| formula | symmetry | theory | remark | result | observed |
|---|---|---|---|---|---|
| La2Mn2O3Se2 | I4/mmm | r2SCAN | - | bulk modulus 83 GPa | - |
| K4Pa3NbO12 | Im-3m | r2SCAN+SOC | - | valence spin splitting 0.00 meV; valence spin splitting coefficient α 0.00 eV Å; conduction spin splitting 0.00 meV; conduction spin splitting coefficient α 0.00 eV Å | - |
| Mg5MnO6 | C2/m | r2SCAN+U | - | distance to the next valence band of its spin 0.00 eV | - |
| ZnVAs2O7 | P2_1/c | r2SCAN+U | - | site moments (V) 0.72 μB | - |
| La2Ir3Sn5 | Cmc2_1 | r2SCAN | - | electrons per atom (filled shells, La 5d) 2.3; band centre from the Fermi level (filled shells, La 5d) -2.72 eV; electrons per atom (filled shells, La 4f) 0.2; band centre from the Fermi level (filled shells, La 4f) -1.74 eV; electrons per atom (filled shells, Ir 5d) 8.1; band centre from the Fermi level (filled shells, Ir 5d) -2.49 eV | - |
| Y4CoAl | F-43m | r2SCAN | - | magnetisation 0.001 T; spin polarisation at Fermi level 25 % | - |
| NaBaB5O9 | P21/c | r2SCAN | - | electron mass (along c) 0.62 m_e; electron mass (along b) 0.65 m_e; electron mass (normal to the bc plane) 1.1 m_e | - |
| Fe5Ni3 | Fmmm | r2SCAN | elastically unstable | density 8.29 g/cm³ | - |
| Ti5Ni2Ge | I4/mcm | r2SCAN | - | mean Bader basin volume (Ti) 12.0 Å³; mean Bader basin volume (Ni) 18.4 Å³; mean Bader basin volume (Ge) 24.1 Å³ | - |
| NiRuPt2 | Pmmm | r2SCAN | - | volume 13.9 Å³ per atom | - |
| Na10CaSn12 | I-43m | HSE06 | - | calculated band gap 1.03 eV | - |
| CsBiHgBr6 | P312 | r2SCAN+rVV10 shifted to the HSE06 gap | - | refractive index at long wavelengths 1.95; electronic permittivity 3.79; refractive index at 589 nm 2.03; birefringence at long wavelengths 0.019; birefringence at 589 nm 0.027; Abbe number 16 | - |
| weberite-type La3TaO7 | - | r2SCAN+SOC | - | r2SCAN gap with the coupling 3.95 eV | band gap = 4.6 eV (orthorhombic weberite) |
| HfZrMoZn | P4mm | r2SCAN | - | permittivity at 633 nm (ε1) 4.8; permittivity at 633 nm (ε2) 18 | - |
| Ni3InGe2 | P6/mmm | r2SCAN | - | reflectance (450 nm) 35 %; reflectance (550 nm) 57 %; reflectance (633 nm) 62 %; reflectance (650 nm) 62 % | - |
| LaIrPtGa5 | Imm2 | r2SCAN | - | formation energy -0.71 eV per atom | - |